Calculated properties

missing O atom near the interface of amorphous Al2O3 with amorphous InGa3Zn2O8, at a depth of 4.9 Å in amorphous InGa3Zn2O8 from interface 1 | HISS (remark: one site in one model; a metastable level in HSE06; the glass itself may hold the carrier; the same calculation in HSE06 missed its lab check) | ε(+1/0) − E_VBM, a-InGa3Zn2O8: 3.31 eV
an O vacancy near the interface of amorphous HfO2 on amorphous InGa3Zn2O8, 0.1 Å into the amorphous HfO2 from interface 2 | DFT-HSE06 (remark: one site in one model; a metastable level; this method missed its lab check) | ε(+1/0) − E_VBM, a-InGa3Zn2O8: 2.58 eV